Simulation summary

antiperovskite AlLa3C, (110) facet, outermost layer a half layer of La, subsurface LaAlC; r²SCAN; surface energy 0.78 J/m²
4H-silicon carbide in P6_3mc, titanium incorporated on the silicon sublattice adjacent to a carbon self-interstitial; HSE; metastable transition level above valence band (+2/+1) 1.02 eV; metastable transition level below conduction band (+2/+1) 2.12 eV; metastable transition level above valence band (+1/0) 1.00 eV; metastable transition level below conduction band (+1/0) 2.14 eV
orthorhombic CdHgS2 in Pna2_1, (010) facet, outermost layer CdHgS2, subsurface CdHgS2; r2SCAN+rVV10; outer atoms move out from slab middle (S) 0.12 Å; outer atoms move out from slab middle (Cd) -0.59 Å; outer atoms move out from slab middle (Hg) -0.24 Å
sapphire (alumina), titanium incorporated on the aluminum sublattice; HSE (remark: shallow levels aren't counted); highest stable charge 1 e; lowest stable charge -1 e
orthorhombic Sn2Sr5P6 in Pbam, (010) facet, outermost layer Sr, subsurface P; r2SCAN+rVV10; surface energy 0.85 J/m²
Mg2Cd2Te3Se in C2, Cd vacancy; HSE (remark: further charges may be stable); transition level above valence band (+2/0) 0.57 eV; transition level below conduction band (+2/0) 1.75 eV; transition level above valence band (0/-1) 0.95 eV; transition level below conduction band (0/-1) 1.38 eV; transition level above valence band (-1/-2) 0.97 eV; transition level below conduction band (-1/-2) 1.36 eV
monoclinic Bi3AcS6 in P2_1/m, antisite bismuth on the actinium sublattice, under the most favorable growth conditions for the defect; r2SCAN+rVV10 with HSE06 band edges (remark: further charges may be stable); formation energy with Fermi level in mid gap 0.14 eV
monoclinic Pd2MnZn2O8 in C2/m, (310) facet, outermost layer O, subsurface O; r²SCAN; filled surface states above valence top 0.67 eV; empty surface states below conduction bottom 0.16 eV; tensile surface stress averaged over directions 0.2 N/m
MgTe1−xSex (x = 0.75) in P6_3mc, substitutionally disordered alloy; HSE; computed band gap with spin-orbit coupling 3.00 eV
rhombohedral WIn6O12 in R-3, fluorine incorporated on the oxygen sublattice, crystallographic site 18f, atomic coordinates (0.02, 0.18, 0.88); r2SCAN with HSE06 band edges (remark: further charges may be stable); emission width at 300 K (hole capture at charge 0) 0.67 eV
tetragonal AlMg4Y5 in P4/mmm, (100) facet, outermost layer Mg4Al, subsurface 5 Y; r²SCAN; work function 3.58 eV
monoclinic Al4P6S18 in C2, aluminum monovacancy, site 2a: 0 0.35 0; r2SCAN+rVV10 with HSE06 band edges; unpaired electrons (charge -1) 0.00; unpaired electrons (charge -2) 1; unpaired electrons (charge -3) 0.00
TmNi2Al3 in P6/mmm, (10-10) surface, ending in 2 Al over Ni; r²SCAN; work function 4.60 eV
Al7BN8 in Cm, Na on B's site; HSE; transition level above valence band (+1/0) 0.70 eV; transition level below conduction band (+1/0) 4.36 eV; transition level above valence band (0/-2) 1.50 eV; transition level below conduction band (0/-2) 3.56 eV
hexagonal CuGdO2 in P6_3/mmc, (10-12) facet, outermost layer a half layer of O, subsurface a half layer of O and CuO; r²SCAN; filled surface states above valence top 0.11 eV; empty surface states below conduction bottom 0.47 eV; tensile surface stress averaged over directions 0.9 N/m
triclinic K2Zn(NH2)4 (potassium tetraamidozincate) in P-1, (001) facet, outermost layer H, subsurface H, from the bulk band edges; r²SCAN; ionization potential 4.13 eV